Relaxed structures from a DFT study of the reaction AlI3* → AlI2* + I* on Al-terminated Al3Ti(110) precovered with 3.6 N(CH3)2 per nm²

They can include metastable forms and reference structures, such as a clean host or a free molecule. Learned potentials proposed many of the starting structures, and made any amorphous part.

A slab (Al66C10H30N5Ti18), relaxed in rev-vdW-DF2 with the first 48 atoms held:
129
Lattice="10.842 0 0 -2.7105 12.9145 0 0 0 25" pbc="T T F"
Al 1.355 2.152 6
Al 4.066 2.152 6
Al 6.776 2.152 6
Al 9.487 2.152 6
Al -1.355 6.457 6
Al 1.355 6.457 6
Al 4.066 6.457 6
Al 6.776 6.457 6
Al -1.355 10.762 6
Al 1.355 10.762 6
Al 4.066 10.762 6
Al 6.776 10.762 6
Al 0 0 7.355
Ti 2.711 0 7.355
Al 5.421 0 7.355
Ti 8.132 0 7.355
Ti 0 4.305 7.355
Al 2.71 4.305 7.355
Ti 5.421 4.305 7.355
Al 8.132 4.305 7.355
Al 0 8.61 7.355
Ti 2.711 8.61 7.355
Al 5.421 8.61 7.355
Ti 8.131 8.61 7.355
Al 1.355 2.152 8.71
Al 4.066 2.152 8.71
Al 6.776 2.152 8.71
Al 9.487 2.152 8.71
Al -1.355 6.457 8.71
Al 1.355 6.457 8.71
Al 4.066 6.457 8.71
Al 6.776 6.457 8.71
Al -1.355 10.762 8.71
Al 1.355 10.762 8.71
Al 4.066 10.762 8.71
Al 6.776 10.762 8.71
Ti 0 0 10.066
Al 2.711 0 10.066
Ti 5.421 0 10.066
Al 8.132 0 10.066
Al 0 4.305 10.066
Ti 2.71 4.305 10.066
Al 5.421 4.305 10.066
Ti 8.132 4.305 10.066
Ti 0 8.61 10.066
Al 2.711 8.61 10.066
Ti 5.421 8.61 10.066
Al 8.131 8.61 10.066
Al 6.78 10.767 11.339
Al 4.099 2.142 11.414
Al 1.361 2.153 11.412
Al 9.471 2.157 11.393
Al 1.325 6.46 11.41
Al 4.058 6.46 11.414
Al 6.793 6.459 11.395
Al -1.352 10.763 11.385
Al 1.351 10.759 11.358
Al 4.06 10.76 11.447
Al 6.789 2.143 11.507
Al 9.48 6.461 11.494
Ti 0 4.273 12.741
Ti 2.686 8.639 12.736
Ti 8.13 8.661 12.701
Ti 5.443 12.849 12.721
Ti 0.008 12.892 12.746
Ti 5.423 4.344 12.751
Al 0.008 0.003 12.935
Al -0.028 8.592 12.897
Al 5.415 8.651 12.93
Al 2.748 12.895 12.943
Al 2.71 4.311 13.027
Al 8.133 4.315 12.953
Al 6.803 10.775 13.937
Al 9.563 2.12 14.031
Al 6.7 6.506 14.045
Al -1.342 10.796 14.022
Al 1.335 10.751 13.964
Al 1.365 2.128 14.062
Al 4.006 2.11 14.084
Al 1.41 6.519 14.077
Al 4.047 6.513 14.066
Al 6.763 2.211 14.407
Al 9.477 6.419 14.397
Al 4.049 10.635 14.39
N 8.404 1.985 15.628
H 8.287 8.75 15.63
H 5.26 12.813 15.615
N 5.185 2.062 15.689
N 0.217 6.538 15.672
N 7.846 6.661 15.653
H 0.44 4.441 15.939
H 0.092 8.649 15.925
H 2.682 12.871 15.938
H 4.944 4.157 15.97
H 9.039 3.924 16.182
H 7.171 4.737 16.219
C 8.425 0.655 16.271
C 7.832 7.996 16.289
N 4.075 10.549 16.252
H 9.463 0.345 16.497
C 5.06 0.836 16.507
C 0.494 5.366 16.53
C 0.352 7.751 16.506
H 6.796 8.308 16.504
H 1.989 10.298 16.466
H 6.167 10.734 16.501
C 8.866 2.947 16.642
C 4.897 3.226 16.555
C 7.365 5.713 16.674
H 4.01 0.677 16.816
H 1.392 7.856 16.861
H 3.882 3.142 16.988
H 1.51 5.439 16.963
H 9.827 2.602 17.071
H 6.412 6.079 17.101
C 2.908 10.323 17.074
C 5.252 10.541 17.089
H 7.859 0.681 17.218
H 8.389 7.975 17.242
H 5.678 0.917 17.418
H 5.617 3.282 17.392
H -0.227 5.31 17.366
H -0.308 7.692 17.389
H 8.14 3.047 17.469
H 8.089 5.601 17.501
H 2.969 9.359 17.626
H 5.388 9.564 17.601
H 2.781 11.121 17.838
H 5.198 11.309 17.892
